TiN; PBE; density of states within about 0.2 eV of the Fermi level 0.424 states/eV per atom; mean Fermi velocity 7.041 10⁵ m/s
tetragonal Hf2NbN3 (space group I4/mmm, no. 139), +2.4% uniaxial strain along [001]; r2SCAN; density of states within about 0.2 eV of the Fermi level 0.286 states/eV per atom; uniaxial stress, positive in tension 11.26 GPa